DFT results

With r2SCAN and r2SCAN+rVV10, we obtain for monoclinic tin telluride Sn2Te5 in C2/m, No. 12 a highest LO frequency of the IR-active modes of 176 1/cm.
Calculations on monoclinic copper vanadium oxide Cu3V2O8 in P2_1/c, No. 14 with PBEsol+U yield a highest LO frequency of the IR-active modes of 933 1/cm.
With r2SCAN+U and HSE06, we obtain for monoclinic vanadium oxide V3O7 in C2/c, No. 15 a highest LO frequency of the IR-active modes of 1101 1/cm.
Calculations on RhSeF in C2/m with r2SCAN and r2SCAN+rVV10 yield a highest LO frequency of the IR-active modes of 407 1/cm.
Calculations on CdS in P63mc with r2SCAN and r2SCAN+rVV10 yield a highest LO frequency of the IR-active modes of 300 1/cm. In the lab, CdS (phase not stated) shows a zone-centre LO phonon of 37.9 meV (mode labelled Gamma15).
With r2SCAN and HSE06, we obtain for monoclinic copper tin fluoride Cu2SnF8 in C2/m, No. 12 a highest LO frequency of the IR-active modes of 655 1/cm.
Calculations on monoclinic SiS2 in P2_1/c, No. 14 with r2SCAN and r2SCAN+rVV10 yield a highest LO frequency of the IR-active modes of 623 1/cm.
Calculations on rhombohedral Bi6O8S in R-3, No. 148 with r2SCAN yield a highest LO frequency of the IR-active modes of 607 1/cm.
With r2SCAN and r2SCAN+rVV10, we obtain for CaLaAsTe in R3m a highest LO frequency of the IR-active modes of 234 1/cm.
With r2SCAN, we obtain for sillenite-type Bi12SiO20 a highest LO frequency of the IR-active modes of 848 1/cm.
With r2SCAN and r2SCAN+rVV10, we obtain for trigonal BiGeTe3 in P-31m, No. 162 a highest LO frequency of the IR-active modes of 232 1/cm.
Calculations on rhombohedral AgCSO3F3 in R-3, No. 148 with r2SCAN and r2SCAN+rVV10 yield a highest LO frequency of the IR-active modes of 1267 1/cm.
Calculations on monoclinic LaTaON2 in P2_1/c, No. 14 with r2SCAN yield a highest LO frequency of the IR-active modes of 940 1/cm.
With r2SCAN, we obtain for tetragonal Li2B4O7 in I4_1cd, No. 110 a highest LO frequency of the IR-active modes of 1492 1/cm.
With r2SCAN, we obtain for Bi6WO12 in R-3 a highest LO frequency of the IR-active modes of 689 1/cm.
Calculations on orthorhombic barium manganese oxide Ba2Mn2O5 in Pbam, No. 55 with r2SCAN+U and HSE06 yield a highest LO frequency of the IR-active modes of 678 1/cm.
Calculations on CsNdNb2O7 in Pmc21 with r2SCAN yield a highest LO frequency of the IR-active modes of 942 1/cm.
Calculations on Eu2H3Br in P-3m1 with r2SCAN and HSE06 yield a highest LO frequency of the IR-active modes of 1101 1/cm.
With r2SCAN, we obtain for BaZnP2O7 in P-1 a highest LO frequency of the IR-active modes of 1260 1/cm.
With r2SCAN, we obtain for tetragonal zinc arsenide ZnAs2 in I4_122, No. 98 a highest LO frequency of the IR-active modes of 250 1/cm.
With r2SCAN, we obtain for tetragonal YIn(PO4)2 in I-4m2, No. 119 a highest LO frequency of the IR-active modes of 1186 1/cm.
Calculations on hexagonal MoSeS in P-6m2, No. 187 with r2SCAN and r2SCAN+rVV10 yield a highest LO frequency of the IR-active modes of 461 1/cm.
With r2SCAN and r2SCAN+rVV10, we obtain for hexagonal Ba4OBr6 in P6_3mc, No. 186 a highest LO frequency of the IR-active modes of 347 1/cm.
Calculations on orthorhombic RbVO(PO4) in P2_12_12_1, No. 19 with r2SCAN+U and HSE06 yield a highest LO frequency of the IR-active modes of 1172 1/cm.